Simulation summary

We ran hybrid DFT (HSE06) on the (10-10) surface plane of CoScGe (P-62m) (16.5 Å thin film) and found that its electron work function is 3.52 eV.

We ran MACE-MPA-0 (machine-learned potential) on Ti5Co4Al (P4/mmm) and found that its elastic stiffness c44 is 57.61 GPa, its Poisson's ratio (Voigt–Reuss–Hill average) is 0.355, its longitudinal wave velocity of the polycrystalline aggregate is 6.031 km s⁻¹, its aggregate shear-wave velocity VS is 2.862 km s⁻¹ and its Debye temperature from elastic constants is 399.3 K.

When NbTl2CsTe4 (I-42m) is calculated with DFT-PBEsol, the cell volume per atom is 37.6 Å^3/atom.

When Cr5Ta (Cmmm) is calculated with PET-OMat-S (machine-learned potential), the cell volume per atom is 12.7 Å^3/atom.

When the (100) surface plane of AlRu2La2 (Immm) (8.0 Å thin film) is calculated with MVS, the electron work function is 3.09 eV.

We ran DFT-PBEsol on the (101) surface plane of ZnAuCa4 (P4/mmm) (10.5 Å thin film) and found that its density of states within about 0.2 eV of the Fermi energy is 0.976 states/eV per atom.

When the (10-10) surface plane of Sn2GeSi (P-3m1) (7.3 Å thick hydrogen-passivated film) is calculated with hybrid DFT (HSE06) (remark: doubtful: it includes the strain energy of another functional's geometry), the surface energy γ relative to the bulk crystal and gas-phase H2 is 0.102 J/m2.

When calcium on the magnesium site in double perovskite MoMgBa2O6 (sublattice concentration 1/4) is calculated with DFT-PBEsol, the ΔE_sub is 0.04 eV.

When a neutral palladium monovacancy in In4CuPd (I422) (pure-element reservoirs, 24-atom supercell) is calculated with r2SCAN+SOC, the defect formation enthalpy ΔHf is 1.58 eV.

We ran optB88-vdW on Au substituting for Pd in Ca2PtPdSn4 (Amm2) (1 in 4) and found that its density of states within about 0.4 eV of the Fermi energy is 0.347 states/eV per atom.

When tantalum on the titanium site in L12 Pd3Ti (sublattice concentration 1/8) is calculated with DFT-PBEsol, the ΔE_sub is 1.10 eV.

When antimony on the ruthenium site in B2 RuSi (sublattice concentration 1/16) is calculated with MACE-MPA-0 (machine-learned potential), the ΔE_sub is 5.68 eV.